Computed values

| crystal | symmetry | system | functional | remark | result |
|---|---|---|---|---|---|
| P21/c monoclinic phase of Hf0.5Zr0.5O2 with Sc dopants on 6.25% of cation sites and Ta co-dopants on 6.25% | - | zero stress, one Hf14Zr14Sc2Ta2O64 special quasirandom structure (SQS) | LDA | - | εr^S (static, mean) 18.8; minimum principal value of the static relative permittivity tensor at fixed strain 15.3; intermediate principal static dielectric constant (strain-clamped) 19.6; largest eigenvalue of the static dielectric tensor at fixed strain 21.6 |
| Al3Ta (tantalum trialuminide) | I4/mmm, no. 139 | tetragonal D0_22, Al excess of 0.2 at.% | RPBE + dilute-defect thermodynamics | the same calculation in r2SCAN missed its lab check on diffusion in compounds; a lower path may exist | effective activation energy for Ta-vacancy-mediated diffusion in the basal plane at 300 °C (formation + migration) 3.96 eV; effective activation energy for divacancy-mediated diffusion in the basal plane at 300 °C (formation + migration) 3.92 eV |
| HfZrO4 (HZO) | Pc, no. 7 | N interstitial, polar orthorhombic phase, Hf and Zr in alternate (001) planes, charge +2, spin 1/2, about C1 symmetry, nucleus: N with 2 O at 1.31 to 1.37 Å, 1 Zr at 2.16 Å and 1 Hf at 2.37 Å, part of the defect and with the most spin | HSE06 | - | ¹⁴N principal hyperfine coupling constant (smallest in magnitude) 0.83 MHz; intermediate-magnitude principal value of the ¹⁴N hyperfine tensor 2.08 MHz; largest-magnitude principal component of the nitrogen-14 hyperfine interaction 111 MHz; core spin-polarisation contribution to the ¹⁴N Fermi contact term -36.1 MHz |
| SiOCH, modeled as methylated amorphous SiO2 with 2.8 Si-CH3 and 1.4 OH per nm² | - | reaction [C4H11O3Si]* + Ru(tmm)(CO)3 → [C4H11O3Si]Ru(tmm)(CO)2* + CO (Ru(tmm)(CO)3 = tricarbonyl(trimethylenemethane)ruthenium) at a full inhibitor layer of butyltrihydroxysilane (bound by Si(nBu)(OH)3 → SiC4H11O3* + H*; 2.8 per nm²), less one molecule per cell,, supercell area of 1.45 nm² | r²SCAN+rVV10 | not checked against measurements; an unconfirmed saddle; one patch of a glass that a learned potential made; the slab may have a lower form | ETS relative to the separated reactants 1.22 eV; barrier height measured from the adsorbed state 2.03 eV |
| a single C adatom on W(110) | - | - | RPBE | the same calculation in r2SCAN+rVV10 missed its lab check on barriers | minimum activation energy for surface diffusion by hopping 1.045 eV |
| α-alumina | - | defect pair of C on the O site and Hf on the Al site, charge -1, C1 symmetry, local vibrational mode: the highest of 2 | r2SCAN | its lab check passed, but had no case like this | ¹²C→¹³C isotope shift of the harmonic frequency for the defect's C atom -35.1 1/cm |
| beta-silicon nitride | - | Ta interstitial, q = 0, S = 1/2, approximately S6 symmetry | PBEsol on HSE06 geometries | - | total spin population on the N atoms 0.23 electrons; total spin population on the Si atoms 0.03 electrons; total spin population on the Ta atoms 0.73 electrons |
| F-Si(100) surface (2×1, 1 F on each dimer atom) | - | etch step (*Si)2(*SiF)SiF + HF(g) → (*Si)(*SiF)SiF2 + *SiH (HF breaking the Si-Si back bond; biaxially strained by +2%), in-plane cell area of 1.23 nm² | HSE06-D3(BJ)//r²SCAN+rVV10 | r2SCAN+rVV10 missed its lab check on barriers | barrier height ΔE‡ above the adsorbed pre-reaction complex 1.61 eV; TS energy relative to isolated reactants 1.28 eV; reverse activation barrier 1.93 eV |
| SiF2 on a C54 TiSi2(131) surface terminated by both Si and Ti atoms (indexed with a < b < c) | - | - | detailed balance with unit sticking on RPBE//rev-vdW-DF2 | the same calculation in rev-vdW-DF2 missed its lab check on binding energies | log10(kd/s⁻¹) for desorption at 200 °C -3.0; log10(kd/s⁻¹) for desorption at 300 °C 0.5; log10(kd/s⁻¹) for desorption at 400 °C 2.9 |
| gas-phase DEA channel Mo(CO)5(PF3) + e⁻ → Mo(CO)5 + PF3⁻ | - | - | ωB97M-V//ωB97X-D3(BJ) | not checked against measurements | minimum energy thermochemically required for the reaction at 0 K 1.96 eV |
| the aqueous cleavage of the Si-Si bond of Si(OH)3-SiH3 (a cluster model of silicon) by water (helped by F⁻) | - | 3 further explicit waters, etchant at 1 mol/L, associative path | r²SCAN-D4/SMD//B3LYP-D4 | this method missed its lab check | overall free-energy barrier ΔG‡ (25 °C, largest climb from the reactants or any earlier minimum) 68.4 kJ mol⁻¹; decadic logarithm of the Eyring–Polanyi rate per bond in s⁻¹ at 25 °C with etchant at 1 mol dm⁻³ 0.8 |
| single Cl atom bound to the Ni/Si-terminated NiSi(111) slab already carrying 2.6 extra Si adatoms per nm² | - | A = 1.16 nm² | rev-vdW-DF2 | this method missed its lab check on clean surfaces | E_ads (negative if bound) -3.51 eV; change in adsorbate binding energy from the clean surface (positive = weakened, negative = strengthened) 0.33 eV |
| anion dissociation (InF2(OH)⁻ → InF(OH) + F⁻, gas phase) | - | - | ωB97M-V//ωB97X-D3(BJ) | not checked against measurements | dissociation energy at 0 K 3.18 eV |
| gas-phase dissociative ionization e⁻ + RuEt → Ru + C2H5⁺ + 2 e⁻ | - | - | B2GP-PLYP-D3(BJ)//ωB97X-D3(BJ) | not checked against measurements; a species has a lower, rearranged form; an atom's spin-orbit lowering may be too small | minimum energy thermochemically required for the reaction at 0 K 10.18 eV |
| freestanding (111)-oriented HfO2 thin film 5 cation layers thick, cut from the ferroelectric orthorhombic Pca2_1 phase | - | c-axis polarization, 1 H2O added to each side of the slab, in-plane cell area 45 Å² | PBEsol on r²SCAN+rVV10 geometries | not checked against measurements; sensitive to the arrangement of H | vacuum level of the positively polarized surface relative to the negatively polarized surface -1.89 eV |
| oxidation of the Si–Ge bond in the SiGe cluster model Si(OH)3-GeH3 by HO2⁻ in water | - | 3 more waters included explicitly, 1 mol dm⁻³ etchant, oxidation proceeds stepwise | ωB97M-V/SMD//B3LYP-D4 | this method missed its lab check; ωB97M-V's barriers for Ge and SiGe are far above those from measured etch rates | ΔE‡_elec(gas) contribution to ΔG‡ (25 °C) 11.2 kJ mol⁻¹; implicit-solvent correction to the activation free energy at 25 °C 20.7 kJ mol⁻¹; ZPE part of the Gibbs barrier (25 °C) -1.1 kJ mol⁻¹; thermal enthalpy correction to ΔG‡ (excluding ZPE) at 25 °C -3.7 kJ mol⁻¹; entropic contribution (−TΔS‡) to the Gibbs free energy of activation at 25 °C 12.2 kJ mol⁻¹ |
| a-InGaZnO4 at a low density of 5.53 g/cm³ | - | O atom (neighbours Ga at 1.80 Å (which has 4 O), Zn at 1.91 Å (4 O), Zn at 2.01 Å (4 O), Zn at 2.33 Å (4 O); 2.69 Å from the defect) at interstitial H (charge -1; as H on metal; nearest metals Zn at 1.7 Å, Zn at 1.9 Å, Zn at 2.1 Å, Ga at 2.7 Å and Zn at 2.7 Å) | LAK on r²SCAN geometries | such values missed their lab check; a learned potential made the glass; usually not the lowest form at this charge; the sign means little, as η is near 1 | C_Q(¹⁷O) -3.52 MHz; ηQ 0.90 |
| aqueous reaction between the HF2⁻ anion and SiH(SiH3)2-H (a cluster analogue of silicon) that breaks the Si–H bond | - | no further explicit waters, etchant at 1 mol/L, associative path | ωB97M-V/C-PCM//B3LYP-D4 | this method missed its lab check; the change with temperature is unreliable; with so few waters the separated reactants lie too high, so the etchant seems too reactive | decadic logarithm of the Eyring–Polanyi rate per bond in s⁻¹ at 80 °C with etchant at 1 mol dm⁻³ 0.5 |
| the gas-phase dissociative ionization e⁻ + HfCl2Br → HfClBr + Cl⁺ + 2 e⁻ | - | - | ωB97M-V//ωB97X-D3(BJ) | not checked against measurements; spin-contaminated | minimum energy thermochemically required for the reaction at 0 K 18.03 eV |
| 4-monolayer MoS2 film in the AbA/BcB/CaC/AbA configuration | - | site letters run upward through the stack, cations lowercase and anions uppercase | rev-vdW-DF2 | not checked against measurements | theoretical energy gap 0.97 eV |
| CH2C(C)CH(a) → CH2CC(a) + CH(a) on the ruthenium (10-11) surface | - | - | rev-vdW-DF2 | - | TS bond distance of the cleaving C–C bond 1.98 Å; absolute value of the transition-state imaginary frequency, frozen slab 381 1/cm; q_ads(TS), net Bader charge -1.10 e; ZPE correction to the forward barrier -0.07 eV |
| gas-phase dissociative electron attachment e⁻ + AlH(nPr) → Al(nPr) + H⁻ | - | - | CCSD(T)//ωB97X-D3(BJ) | not checked against measurements | minimum energy thermochemically required for the reaction at 0 K 1.26 eV |
| inverse perovskite InSc3N | - | cell and coordinates from the r²SCAN meta-GGA | r2SCAN | - | ρ₀λ product (constant mean free path approximation) 19.9 ×10⁻¹⁶ Ω m² |
| V_In + 3 H near the a-Al2O3/a-In3GaZn2O8 interface | - | a-In3GaZn2O8 side of interface 1, d = 2.3 Å | HSE06 | one site in one model | total spin magnetic moment (q = 0) 0.00 Bohr magnetons |